Si40O40N18C10H14 model of amorphous SiOCN with 11 at.% hydrogen, reaction Si-N + HBr → Si-Br + H-N of one molecule with one Si-N bond, at one 1.75 Å bond picked for a low transition state and for a low product, with the attacked Si bonded to 2 O and 2 N, and the leaving N to 3 Si at angles of 125° and 126° to the bond; r2SCAN+rVV10 (remark: the glass is a bond-switching model; the highest of 2 saddles; rough, as the saddle's unstable mode wasn't resolved); zero-point correction to the transition-state energy (relative to the free gas and the empty glass) 0.14 eV
amorphous La2O3, reaction La-O + NH3 → La-NH2 + H-O of one molecule with one La-O bond, at one 2.34 Å bond picked as typical, with the attacked La bonded to 7 O, and the leaving O to 4 La at angles of 96°, 102° and 102° to the bond; r2SCAN+rVV10 (remark: a learned potential made the glass; other bonds change too; the attacked bond doesn't fully break; a higher saddle may lie on the way); zero-point correction to the transition-state energy (relative to the free gas and the empty glass) -0.01 eV
amorphous TiO2, reaction Ti-O + H2S → Ti-SH + H-O of one molecule with one Ti-O bond, at one 1.88 Å bond picked for a low transition state, with the attacked Ti bonded to 6 O, and the leaving O to 3 Ti at angles of 94° and 131° to the bond; r2SCAN+rVV10 (remark: a learned potential made the glass; other bonds change too; the attacked bond doesn't fully break; includes a lasting rearrangement of the glass; a higher saddle may lie on the way); zero-point correction to the transition-state energy (relative to the free gas and the empty glass) 0.01 eV
Si(100)-(2×1), with one NH2 and one H on each dimer, and every NH2 on the same side of the row, etch step (*Si)2(*SiH)Si(NH2) + HBr(g) → (*Si)2SiBr(NH2) + *SiH2 (HBr breaking the Si-Si dimer bond), 1.18 nm² cell; r2SCAN+rVV10; zero-point correction to the transition-state energy (relative to the separated reactants) -0.03 eV; zero-point correction to the reaction energy (from the separated reactants to the product) 0.09 eV